First-principles data

NbRhPtPd (I-4m2), neutral Nb-on-Pd antisite, 32-atom cell
functional: r2SCAN+SOC
density of states within about 0.4 eV of the Fermi energy: 0.588 states/eV per atom

Ge2Si5 (C2/m)
functional: GGA-PBEsol
formation energy per atom: 0.01 eV atom⁻¹

Sr$_3$Pt (P6$_3$22)
functional: SevenNet-l3i5 (machine-learned potential)
K$_0$: 20 GPa

K$_2$LiAlH$_6$ (Fm$\bar{3}$m), neutral missing hydrogen atom, simulation box of 40 atoms
functional: GGA-PBEsol
net magnetic moment of the simulation cell (spin only): 0.999 μB
maximum spin magnetic moment on a single atom: 0.065 μB

Pd2In3 (P-3m1), Ta substituting for Pd, 1 in 12
functional: DFT-LDA
density of states within about 0.4 eV of the Fermi energy: 0.387 states/eV per atom

spinel zinc gallate (Fd$\bar{3}$m), iridium replacing zinc, 1/4 substitution
functional: r²SCAN
lattice constant a: 8.396 Å
doped-site bond distance d$_{avg}$, averaged over the 4 nearest neighbours: 2.097 Å
relative variation of the volume per atom: 2.478 %

Sr$_2$Ir$_3$PtGa$_4$ (P$\bar{4}$m2), silicon replacing gallium (site 1 of 3), 1/16 substitution
functional: MACE-MPA-0 (machine-learned potential)
substitutional energy: -0.47 eV

orthorhombic calcium metaplumbate (100), t$_{film}$ = 11.8 Å
functional: HISS
remark: doubtful: it includes the strain energy of another functional's geometry
surface energy σ: 1.11 J/m²